Calculated properties

compound & space group & system & theory & remark & isotropic ²⁵Mg hyperfine coupling a [MHz] & axial ²⁵Mg hyperfine coupling b (A∥ = a + 2b) [MHz] \\
\hline
MgO & Fm-3m & Li on Mg's site next to interstitial H, charge -1, spin 1/2, about C3v symmetry, nucleus: Mg with 6 O at 1.98 to 2.12 Å, 3.62 Å from the atom with the most spin, mean of 3 alike & HSE06 hybrid DFT & this charge is never the stable one; the isotropic part lacks core polarization & -2.70 & -0.32 \\
BN & F-43m, No. 216 & complex of a missing nitrogen atom and magnesium incorporated on the boron sublattice, charge -1, spin 1/2, about Cs symmetry, nucleus: Mg with 3 N at 1.93 to 1.95 Å, part of the defect, 2.28 Å from the atom with the most spin & r2SCAN on HSE06 geometries & the isotropic part lacks core polarization & 1.17 & -3.07 \\